Simulation summary

* MoSi$_{3}$ (Fddd): r2SCAN density ρ 5.11 g/cm3, energy above the lowest-energy combination of other phases 95 meV per atom, cohesive energy 5.17 eV per atom
* PdCoMgO$_{3}$ (Imm2): r2SCAN+U density ρ 6.42 g/cm3, energy above the lowest-energy combination of other phases 215 meV per atom
* FeTiAsSe2 (C2/m): r2SCAN+rVV10 density ρ 5.96 g/cm3, energy above the lowest-energy combination of other phases 160 meV per atom, cohesive energy 4.34 eV per atom, electronic DOS g(E$_{F}$) 0.53 per eV per atom
* MoCu$_{3}$La$_{4}$O$_{12}$ (P6$_{3}$/mmc): r2SCAN+U density ρ 5.73 g/cm3, energy above the lowest-energy combination of other phases 25 meV per atom
* Nb$_{3}$InO$_{6}$ (P6$_{3}$22): r2SCAN density ρ 6.55 g/cm3, energy above the lowest-energy combination of other phases 119 meV per atom, cohesive energy 6.27 eV per atom
* NbPt3Si (P4/mbm): r2SCAN density ρ 14.88 g/cm3, energy above the lowest-energy combination of other phases 342 meV per atom, cohesive energy 6.07 eV per atom, electronic DOS g(E$_{F}$) 0.51 per eV per atom
* Al$_{3}$ScO$_{6}$ (Pna2$_{1}$): r2SCAN density ρ 3.75 g/cm3, energy above the lowest-energy combination of other phases 52 meV per atom, cohesive energy 6.58 eV per atom
* VZnN$_{2}$ (Pna2$_{1}$): r2SCAN density ρ 5.22 g/cm3, energy above the lowest-energy combination of other phases 102 meV per atom, cohesive energy 4.61 eV per atom, electronic DOS g(E$_{F}$) 0.38 per eV per atom
* Ga$_{2}$GeO$_{5}$ (P-1): r2SCAN density ρ 5.72 g/cm3, energy above the lowest-energy combination of other phases 25 meV per atom, cohesive energy 4.93 eV per atom; vs experiment: Ga2GeO5 (Pnnm): density 4.98 g/cm³
* AlCuN$_{2}$ (I-42d): r2SCAN+rVV10 density ρ 4.63 g/cm3, energy above the lowest-energy combination of other phases 629 meV per atom, cohesive energy 4.59 eV per atom
* PdNiF$_{4}$ (P-42$_{1}$m): r2SCAN+U density ρ 5.32 g/cm3, energy above the lowest-energy combination of other phases 17 meV per atom
* Ni$_{2}$NbHf (R-3m): r2SCAN density ρ 10.92 g/cm3, energy above the lowest-energy combination of other phases 101 meV per atom, cohesive energy 5.80 eV per atom, electronic DOS g(E$_{F}$) 0.89 per eV per atom
* Ir$_{2}$RuO$_{7}$ (P2$_{1}$2$_{1}$2): r2SCAN+rVV10 density ρ 9.50 g/cm3, energy above the lowest-energy combination of other phases 34 meV per atom, cohesive energy 5.13 eV per atom, electronic DOS g(E$_{F}$) 0.44 per eV per atom
* AlWMn$_{2}$ (Fm-3m): r2SCAN density ρ 9.34 g/cm3, energy above the lowest-energy combination of other phases 93 meV per atom, cohesive energy 4.58 eV per atom, electronic DOS g(E$_{F}$) 0.38 per eV per atom
* Sn$_{5}$In$_{2}$V$_{3}$ (P-1): r2SCAN density ρ 7.40 g/cm3, energy above the lowest-energy combination of other phases 32 meV per atom, cohesive energy 3.57 eV per atom, electronic DOS g(E$_{F}$) 0.41 per eV per atom
* Be$_{5}$MgN$_{4}$ (R3m): r2SCAN density ρ 2.88 g/cm3, energy above the lowest-energy combination of other phases 62 meV per atom, cohesive energy 5.14 eV per atom